Simulation summary

A C atom (bonded to 3 H and Al; C-Al 1.99 Å) of intact adsorbed AlMe2(OiPr) on hydroxylated monoclinic ZrO2(-111), with 4.5 bridging OH per nm² (coverage 0.75 per nm²) was studied in PBEsol ΔSCF on r2SCAN+rVV10 geometries (remark: not checked against measurements; a bond of the surface opens), where its ΔBE(C 1s) vs. C bonded to 3 H and Al in AlMe2(OiPr)(g) equals -1.51 eV.